When Zr2FeGe (P21/m) is calculated with r2SCAN, the log moment slope with log volume is 1.34 and the hydrostatic bulk modulus is 125 GPa.
We ran r2SCAN on cubic Mn₆Ni₁₆As₇ (#225) and found that its log moment slope with log volume is 0.31 and its hydrostatic bulk modulus is 171 GPa.